DFT results

| Formula | Symmetry | Functional | min. optical phonon freq. at Γ (imag. as negative) [cm⁻¹] | Average ε∞ | Zero-frequency electronic refractive index (directional average) |
|---|---|---|---|---|---|
| Al2GaInN4 | Cm, No. 8 | DFT (PBEsol) | 121.7 | 5.626 | 2.372 |